DFT results

| Crystal | System | Method | Remark | Result |
|---|---|---|---|---|
| non-crystalline InGaZnO4 formed by cooling at 3 kelvin per picosecond | O atom (bonded to 2 In, 1 Ga and 1 Zn; 2.83 Å from the defect) at an O vacancy holding one H (charge +1; as H on metal; the missing O was bonded to 1 In and 2 Ga; nearest metals Ga at 1.5 Å, Ga at 2.0 Å, In at 2.5 Å, In at 3.2 Å and Ga at 3.6 Å) | LAK on r2SCAN geometries | such values missed their lab check; a learned potential made the glass; includes a lasting rearrangement of the glass; the sign means little, as η is near 1 | ¹⁷O quadrupolar coupling constant C_Q 2.31 MHz |
| amorphous In-Ga-Zn oxide (In:Ga:Zn = 2:1:1) | O atom (bonded to 3 In and 1 Ga; 2.48 Å from the defect) at an O vacancy holding two H (charge +2; as one H on metal and a hydroxyl; the missing O was bonded to 3 In; nearest metals In at 1.9 Å, In at 2.1 Å, In at 2.3 Å, In at 3.1 Å and Ga at 3.3 Å) | HSE06 on r2SCAN geometries | such values missed their lab check; a learned potential made the glass; the sign means little, as η is near 1 | ¹⁷O quadrupolar coupling constant C_Q 1.72 MHz |
| amorphous In-Ga-Zn oxide (In:Ga:Zn = 5:1:3) | O atom (bonded to 3 In and 1 Zn; 2.84 Å from the defect) at an O vacancy holding two H (charge 0; as two H on metals; the missing O was bonded to 2 In and 1 Zn; nearest metals In at 2.1 Å, In at 2.1 Å, Zn at 2.2 Å, In at 3.2 Å and Zn at 3.2 Å) | HSE06 on r2SCAN geometries | such values missed their lab check; a learned potential made the glass | ¹⁷O quadrupolar coupling constant C_Q -2.33 MHz |
| In-Ga-Zn oxide (amorphous, 1:1:4 metal atomic ratio) | O atom (bonded to 1 In and 3 Zn; 2.87 Å from the defect) at an O vacancy (charge +2; the missing O was bonded to 2 In, 1 Ga and 1 Zn; nearest metals In at 1.9 Å, Zn at 2.0 Å, Ga at 2.4 Å, In at 2.6 Å and Zn at 3.2 Å) | DFT-r2SCAN | such values missed their lab check; a learned potential made the glass; the sign means little, as η is near 1 | ¹⁷O quadrupolar coupling constant C_Q 2.58 MHz; quadrupolar asymmetry 0.90 |
| amorphous In-Ga-Zn oxide (In:Ga:Zn = 1:3:2) | O atom (bonded to 1 Ga and 2 Zn at 1.80 to 1.94 Å) (the lower in coupling of 2 such), defect-free, quenched sample 4 | LAK on r2SCAN geometries | such values missed their lab check; a learned potential made the glass | ¹⁷O quadrupolar coupling constant C_Q 4.75 MHz |
| In-Ga-Zn oxide (amorphous, 2:2:1 metal atomic ratio) | O atom (bonded to 2 In and 2 Zn at 1.96 to 2.20 Å), non-defective cell, melt-quench realization 6 | HSE06 on r2SCAN geometries | such values missed their lab check; a learned potential made the glass | ¹⁷O quadrupolar coupling constant C_Q 2.09 MHz |
| amorphous In-Ga-Zn oxide (In:Ga:Zn = 1:1:2) | O atom (bonded to 2 Ga and 1 Zn; 2.99 Å from the defect) at an O vacancy (charge 0; the missing O was bonded to 1 In and 2 Ga; nearest metals Ga at 1.5 Å, Ga at 1.6 Å, In at 2.3 Å, Zn at 3.1 Å and Ga at 3.4 Å) | HSE06 on r2SCAN geometries | such values missed their lab check; a learned potential made the glass | ¹⁷O quadrupolar coupling constant C_Q -4.88 MHz |
| In-Ga-Zn oxide (amorphous, 3:1:2 metal atomic ratio) | O atom (bonded to 1 In, 1 Ga and 1 Zn; to 2 In, 1 Ga and 1 Zn without the defect; 3.05 Å from the defect) at an O vacancy holding one H (charge -1; as H on metal; the missing O was bonded to 1 In, 1 Ga and 2 Zn; nearest metals Zn at 1.9 Å, Ga at 1.9 Å, Zn at 2.4 Å, In at 3.2 Å and Ga at 3.4 Å) | LAK on r2SCAN geometries | such values missed their lab check; a learned potential made the glass; it may ionize in a larger cell; metals trap two of the electrons, and in HSE06 such forms are almost never as stable as charge +1 | ¹⁷O quadrupolar coupling constant C_Q 3.87 MHz |